Simulation summary

Within r2SCAN+rVV10 with HSE06 band edges, Mn incorporated on the Ga sublattice (Mn_Ga) in ordered GaSb0.75As0.25 [P-43m, #215] (at the defect's most favorable μ limit) (remark: further charges may be stable) is found to have an E_f(q = -1, E_F = E_VBM) of 1.06 eV.
Within DFT-r2SCAN, the 193Ir Mössbauer spectrum of Ti3NbIr2 [Cmmm, #65] is found to have a ΔE_Q(Ir) of 2.15 mm/s, an electric field gradient V_zz at Ir of 14.0 ×10²¹ V/m² and a quadrupole asymmetry parameter for iridium of 0.06.
FeCo6Ni [Amm2, #38] was studied in r2SCAN + SOC, where its magnetic anisotropy constant K equals 0.92 MJ/m³, its MCA energy equals 0.062 meV per magnetic atom, its magnetocrystalline anisotropy field μ₀H_A equals 1.2 T, its hardness parameter κ equals 0.56 and its theoretical (BH)_max equals 736 kJ/m³.
Within DD-RSH-CAM, Au incorporated on the Si sublattice (Au_Si) in zinc-blende Ge0.5Si0.5 is found to have a (0/+) thermodynamic transition level above the valence band edge of 0.34 eV, a (0/+) thermodynamic transition level below the conduction band edge of 0.67 eV, a (-/0) thermodynamic transition level above the valence band edge of 0.61 eV and a (-/0) thermodynamic transition level below the conduction band edge of 0.40 eV.
Within r2SCAN+rVV10, AgAlP2Se6 [C2, #5] is found to have a 1D u_rms(Ag) at 0 K of 0.058 Å, a 1D u_rms(Al) at 0 K of 0.056 Å, a 1D u_rms(P) at 0 K of 0.047 Å and a 1D u_rms(Se) at 0 K of 0.045 Å.
4H-Ge [P6_3/mmc, #194] was studied in HSE06 + SOC, where its intrinsic Seebeck coefficient at room temperature equals -467 uV/K, its intrinsic Seebeck coefficient at 600 K equals -309 uV/K and its intrinsic Seebeck coefficient at 900 K equals -253 uV/K.
Within r2SCAN+rVV10, AuBO3 [P2_1/c, #14] is found to have a B quadrupolar coupling constant C_Q (absolute value) of 2.58 MHz and a position of the highest-frequency peak in the boron NQR spectrum of 1.34 MHz.
Within r2SCAN+rVV10 with HSE06 band edges, an I4_1md NbP (001)/Pnma YF3 (010) Schottky contact (remark: this method failed a lab check: a barrier's change between two metals on one substrate) is found to have a barrier height Φ_Bn of 4.29 eV and a barrier height Φ_Bp of 6.02 eV.
Within r2SCAN+U+rVV10, MnAsF2 [P2_1/m, #11] is found to have a Bader volume averaged over Mn sites of 10.7 Å3, a Bader volume averaged over As sites of 31.6 Å3 and a Bader volume averaged over F sites of 15.0 Å3.
A native O interstitial (O_i) in Y3ScO6 [R-3, #148] was studied in DFT-HSE06, where its (+/2+) thermodynamic transition level above the valence band edge equals 0.16 eV, its (+/2+) thermodynamic transition level below the conduction band edge equals 6.03 eV, its (0/+) thermodynamic transition level above the valence band edge equals 0.85 eV, its (0/+) thermodynamic transition level below the conduction band edge equals 5.34 eV, its (2-/0) thermodynamic transition level above the valence band edge equals 2.53 eV and its (2-/0) thermodynamic transition level below the conduction band edge equals 3.66 eV.
Antisite Sb on the Zn sublattice (Sb_Zn) in chalcopyrite ZnSiSb2 was studied in DD-RSH-CAM (remark: further charges may be stable), where its (+/2+) thermodynamic transition level above the valence band edge equals 0.15 eV, its (+/2+) thermodynamic transition level below the conduction band edge equals 0.94 eV, its (-/+) thermodynamic transition level above the valence band edge equals 0.63 eV and its (-/+) thermodynamic transition level below the conduction band edge equals 0.46 eV.
An Al vacancy defect (Vac_Al) in ScAl3C3 [P6_3/mmc, #194] (crystallographic site 4f, x/a = 1/3, y/b = 2/3, z/c = 0.63) was studied in DFT-HSE06, where its (3-/3+) thermodynamic transition level above the valence band edge equals 0.21 eV and its (3-/3+) thermodynamic transition level below the conduction band edge equals 0.53 eV.
β-SrCN2 (calculated at 300 K) was studied in DFT-r2SCAN, where its phonon thermal conductivity in the a direction inside one 100 nm grain equals 8.8 W/(m·K), its lattice thermal conductivity along the b axis within a single 100 nm grain equals 8.8 W/(m·K) and its c-axis lattice thermal conductivity of a single 100 nm grain equals 7.0 W/(m·K).
Within r2SCAN + SOC, Zr3Mn3Ge2Si [P-62m, #189] is found to have a zirconium orbital moment m_orb for S ∥ c of -0.017 Bohr magnetons, a manganese orbital moment m_orb for S ∥ c of 0.011 Bohr magnetons, a silicon orbital moment m_orb for S ∥ c of 0.000 Bohr magnetons, a local orbital moment on Zr for spin quantisation along the a axis of -0.015 Bohr magnetons, a local orbital moment on Mn for spin quantisation along the a axis of 0.011 Bohr magnetons and a local orbital moment on Si for spin quantisation along the a axis of -0.005 Bohr magnetons.
Within DFT-r2SCAN, AgMgPdF6 [C2/c, #15] is found to have a Pd local moment of 0.66 Bohr magnetons.
Cs2KU2S7 [Cmcm] was studied in r2SCAN+rVV10, where its calculated energy band gap equals 0.7 eV.